crystal, space group, case, theory, remark, E_vac − EF [eV]
Ni3Pt2Co, "P-3m1, trigonal", "(10-10) surface plane, 6.8 Å thick film", HSE06, -, 4.68
NiPd3Sb8, "R-3, rhombohedral", "(0001) surface plane, 3.7 Å thick film", r2SCAN, doubtful, 4.31
TaNbMoMn, F-43m, "(110) surface, 4.4 Å film", PBEsol, -, 4.45
Ga3NiLa, "I-4m2, tetragonal", "(100) surface plane, 8.4 Å thick film", r2SCAN, -, 3.77
RuTaZr, "I4mm, tetragonal", "(100) surface plane, 11.1 Å thick film", r2SCAN+SOC, -, 3.86
IrY3, "Pnma, orthorhombic", "(010) surface plane, 13.8 Å thick film", optPBE-vdW, -, 3.03
Ti2As, -, "(001) film, about 14 Å thick, with V for the outermost Ti", PBEsol, -, 3.66
VWSn, I4/mmm, "(110) surface, 6.7 Å film", WC, -, 4.49
Hf2TiNi, P4/mmm, "(110) surface, 11.0 Å film", PBEsol, -, 3.92
AlPt5Mg4, "P4/mmm, tetragonal", "(101) surface plane, 8.6 Å thick film", r2SCAN+SOC, -, 4.07
PdNb3, -, "(010) thin film, approximately 9 Å thick, {110} in cubic notation, with vanadium replacing the outermost niobium", r2SCAN, doubtful, 4.03
La2Mg, "P4/mmm, tetragonal", "(110) surface plane, 7.9 Å thick film", SG4, -, 3.05
Au4Ni, "I4/m, tetragonal", "(100) surface plane, 9.5 Å thick film", AM05, -, 5.03
Rh2Sc7Se2, "Imm2, orthorhombic", "(010) surface plane, 14.0 Å thick film", vdW-DF3-opt2, -, 4.02
MnV10, "C2/m, monoclinic", "(001) surface plane, 9.7 Å thick film", r2SCAN, -, 3.92
CuAl5, Pmmm, "(110) surface, 6.7 Å film", HSE06, -, 4.03
PtV8, -, "(101) thin film, approx. thickness: 11 Å, orientation: {310} (parent cubic basis)", PBEsol, -, 3.83
D019 Ir3W, -, "(0001) surface plane, 6.6 Å thick film", r2SCAN, -, 5.45
NbTa2HfN4, "P3m1, trigonal", "(11-20) surface plane, 4.5 Å thick film", PBEsol, -, 4.07
La5CS4, -, "(110) thin film, approximately 13 Å thick, {210} in cubic notation, with gadolinium replacing the outermost lanthanum", r2SCAN, -, 2.55
Ti3Te, "Pm-3m, cubic", "(111) surface plane, 7.1 Å thick film", r2SCAN, -, 3.81
Ir2Lu5, "C2/c, monoclinic", "(001) surface plane, 7.0 Å thick film", PBEsol, -, 3.36
VMnCoSi, F-43m, "(110) surface, 4.0 Å film", LDA+SOC, doubtful, 4.90
RhCo2Ni, I4/mmm, "(100) surface, 5.4 Å film", r2SCAN, -, 4.69
PdAu2Sn4, C2/m, "(110) surface, 3.9 Å film", HSE06, -, 4.41
WIr8, I4/mmm, "(001) surface, 5.8 Å film", PBEsol, -, 5.35
VZrHfS6, "P312, trigonal", "two-dimensional (2D) nanosheet, 2 monolayers", r2SCAN+D3(BJ), -, 6.27
Mo4W4Ta, "I4/mmm, tetragonal", "(100) surface plane, 18.9 Å thick film", HSE12s, -, 4.11
Ti2MoAu, P4/mmm, "(110) surface, 11.3 Å film", HSE06, -, 4.26
MoTa7, "I4/mmm, tetragonal", "(100) surface plane, 11.5 Å thick film", HSE06, -, 4.90
InAuZrTe3, Cmcm, "(010) surface, 14.9 Å film", r2SCAN, -, 4.11
CoNi2Cu5, R3m, "(11-20) surface, 3.7 Å film", r2SCAN, -, 4.36